First-principles data

Ni-Al compound NiAl (space group Pm-3m, #221), Nb diffusion via vacancies, substitutional on the Al site, paired with V_Al / RPBE on r²SCAN geometries (remark: not checked against measurements; an upper bound; activation energies built on it missed their lab check) / activation energy for migration in three dimensions 1.79 eV / highest transition-state energy among the impurity hops, referenced to the ground-state impurity–vacancy complex 1.59 eV